Computed values

compound; space group; system; method; remark; result
the reaction ScCp2Cl* → Sc(cyclo[CCHCHCHCH])CpCl* + H* on Al/Sc-terminated Al3Sc(111) precovered with 6.9 CH3 per nm²; -; 2.03 nm² cell; harmonic transition-state theory on rev-vdW-DF2; "this method missed its lab check on clean surfaces' barriers; the barrier may be far too high, as the path may not begin at the reactant's lowest pose; the surface itself rearranges; the layer rearranges into a higher form than its reference, and a lower one may exist; may be too fast, as any rise to the separated fragments isn't counted"; "lg(k_fwd/s⁻¹) at 200 °C -4.9; lg(k_fwd/s⁻¹) at 300 °C -1.8; lg(k_fwd/s⁻¹) at 400 °C 0.4; log10 of the reactive sticking probability at 300 °C, assuming no blocking by the layer -13.5"
gaseous Mo(CO)4(py); -; name: tetracarbonyl(pyridine)molybdenum; ωB97M-V//ωB97X-D3(BJ); -; "energy of the relaxed cation relative to the cation at the neutral geometry -0.33 eV; energy of the optimised anion relative to the vertically formed anion -0.09 eV"
initially clean Cu(111) with 4.6 I atoms added per nm²; -; recoil ejection of I from the surface, I recoil perpendicular to and away from the surface, outermost site, 3 I–Cu surface bonds, cell area 0.66 nm², 0 K; r²SCAN molecular dynamics; not checked against measurements; "outward kinetic energy of escaped iodine (estimated, 3.092 eV recoil) 0.02 eV; outward kinetic energy of escaped iodine (estimated, 3.262 eV recoil) 0.20 eV; outward kinetic energy of escaped iodine (estimated, 4.291 eV recoil) 1.24 eV"
bare anatase TiO2(101); -; C atom (bonded to 2 H, C and S) of intact adsorbed EtSH, coverage 0.86 per nm²; r²SCAN+rVV10; -; "internuclear distance of the carbon-hydrogen bond 1.09 Å; d(C–C) 1.52 Å; internuclear distance of the carbon-sulfur bond 1.83 Å; height above the topmost non-hydrogen atom of the adsorbate-free surface 2.4 Å"
a-InGaZnO4 obtained at a quenching rate of 3 K ps⁻¹; -; "In atom (bonded to 5 O; 2.62 Å from the defect) (the higher in coupling of 2 such) at interstitial H (charge +1; as a hydroxyl; nearest metals In at 2.6 Å, In at 2.6 Å, In at 2.6 Å, Zn at 2.7 Å and Zn at 3.0 Å)"; LAK on r²SCAN geometries; "such values missed their lab check, which had only other elements; a learned potential made the glass"; ¹¹⁵In C_Q -207 MHz
interstitial H atom beneath the W(110) surface; -; 6 H adatoms per cell (10.5 nm⁻²), the most weakly bound one moved to its preferred subsurface site no deeper than 2.15 Å while the rest remain adsorbed; rev-vdW-DF2; this method missed its lab check on pure metals; energy relative to the adsorbed state H* 1.34 eV
amorphous indium gallium zinc oxide with an atomic ratio of In:Ga:Zn = 2:3:1; -; "H atom (neighbours Ga at 1.58 Å (which has 4 O); nearest O at 2.49 and 2.52 Å; H at 2.03 Å) at an O vacancy holding two H (charge 0; as two H on metals; the missing O was bonded to 1 In, 2 Ga and 1 Zn; nearest metals Ga at 2.0 Å, Ga at 2.2 Å, In at 2.3 Å, Zn at 2.8 Å and Ga at 3.4 Å)"; r2SCAN; "such values missed their lab check, which had only other elements; a learned potential made the glass"; "²H QCC (C_Q) 0.072 MHz; quadrupolar asymmetry parameter ηQ 0.04"
α-alumina; -; tungsten in an interstitial position (W_i), charge +2, spin 1, about S6 symmetry, nucleus: O with 4 Al at 1.81 to 1.98 Å, 4.47 Å from the atom with the most spin, mean of 6 alike; DD-PBE0 on HSE06 geometries; -; "isotropic ¹⁷O hyperfine constant A_iso -0.32 MHz; axial component of the ¹⁷O hyperfine tensor, (A∥ − A_iso)/2 -0.17 MHz; ¹⁷O NQCC 2.20 MHz; Voronoi atomic spin population ρ 0.001 electrons"
monoclinic ZrO2; P21/c; Ru on Zr's site, charge +2, spin 1, about C1 symmetry, nucleus: O with 1 Ru at 1.99 Å and 2 Zr at 2.12 to 2.13 Å, 1.99 Å from the atom with the most spin; HSE06; the ground state is unsure; "¹⁷O HFC principal value Aii (lowest in magnitude) 1.80 MHz; ¹⁷O principal hyperfine coupling constant (middle by magnitude) -2.30 MHz; ¹⁷O principal hyperfine coupling constant (largest in magnitude) -12.8 MHz; core correction A1c to the ¹⁷O Fermi-contact hyperfine coupling 2.11 MHz"
gas-phase dissociative ionization e⁻ + Sc(NEtMe)2(OH) → Sc(NEtMe)2⁺ (rearranged) + OH + 2 e⁻; -; -; r²SCAN-D4//ωB97X-D3(BJ); not checked against measurements; thermodynamic energy threshold E_thr at 0 K 10.18 eV
carbon on the oxygen site with added hydrogen near the interface of a-SiO2 on a-InGaZnO4; -; depth in a-InGaZnO4 = 1.7 Å, relative to interface 1; HSE06; "one site in one model; one charge is only metastable; the passivant doesn't stay bonded at the defect; includes a wider rearrangement of the stack; an unsure charge correction; this method missed its lab check"; +5/+4 trap level above the valence band edge of amorphous InGaZnO4 4.46 eV
(001)-oriented CuCl2 surface; -; top Cu atom (originally bonded to 4 Cl) carrying 1 dmpe (dmpe = 1,2-bis(dimethylphosphino)ethane), surface area of 1.67 nm² per cell; r²SCAN+rVV10; "a lower magnetic state may exist; a state may be metastable"; "Bader partial charge on the copper atom 0.71 e; total Bader charge on the ligands 0.75 e; outward displacement of the Cu atom 2.52 Å; smallest bond length linking the copper atom to the surface 2.34 Å; number of bonds still linking the Cu atom to the surface 3"
polar orthorhombic (Pca21) Hf0.5Zr0.5O2 with Ca on 3.12% of the cation sites and W on 3.12% of the cation sites; -; stress-free, one quasi-random Hf15Zr15CaWO64 cell; HSE06; -; "mean static dielectric constant at fixed strain 23.8; ε11^S (static, a = long axis) 20.3; static dielectric constant along b at fixed strain 25.6; polar-axis (c) static dielectric constant, strain-clamped 25.3"
BN; F-43m; Ga migration by the interstitial mechanism, path: the lowest for long-range travel, charge +1; HSE06; "a rival form or path lies close; not checked against measurements"; "volume of migration, defined as +∂Em/∂p 0.2 Å³; minimum ∂Em/∂ε_biax over orientations, (001) plane, tensile strain positive -76 meV/%; dE_m/dε for in-plane biaxial strain, (001) plane (ε > 0 in tension, max. over orientations) 112 meV/%; lowest (signed) strain coefficient of the migration energy among orientations, under uniaxial tension along [110] -308 meV/%; highest change in migration barrier per unit tensile strain over all orientations, uniaxial stress along [110] 250 meV/%"
breakdown of CCHCHCHCO already adsorbed on platinum (111) into CHCHCHC* and CO*; -; -; optB88-vdW//rev-vdW-DF2; not checked against measurements; reaction energy with each species adsorbed separately -0.52 eV
the aqueous cleavage of the Ge-O bond of Ge(GeH3)2(OH)-OGeH3 (a cluster model of germanium's native oxide) by H3PO4; -; 3 further explicit waters, etchant at 1 mol/L, associative path; ωB97M-V/SMD//B3LYP-D4; this method missed its lab check; "electronic energy of the entrance-channel complex relative to the separated-reactant asymptote -65.1 kJ mol⁻¹; electronic energy of TS1 (Ge–O bond formation and H transfer) relative to the separated reactants -27.3 kJ mol⁻¹; first-intermediate (adduct) electronic energy relative to the free reactants -53.0 kJ mol⁻¹; electronic energy of TS2 (H transfer) relative to the separated reactants -32.9 kJ mol⁻¹; electronic energy of the second intermediate (adduct) relative to the isolated reactants -49.0 kJ mol⁻¹; ΔE_elec of TS3 relative to the reactant asymptote, Ge-O bond rupture and 2 H transfers -37.0 kJ mol⁻¹"